Simulation summary

r2SCAN meta-GGA run on W2CuLiNaO8 (P1) (remark: doubtful: it includes the strain energy of another functional's geometry) finished: excess enthalpy over a mechanical mixture of P-1 Li2CuW2O8 and P-1 Na2CuW2O8 = 6.826 meV per atom